DFT results

According to DFT-r2SCAN, the point defect B_{i} in Fe2Co3 [#139] has a binding energy (BE) of one additional B atom of -1.75 eV, a change in cell volume induced by one extra boron atom of 8.5 Å3 and a total magnetic moment of the cell with one extra B atom relative to the pristine cell of -1.11 Bohr magnetons.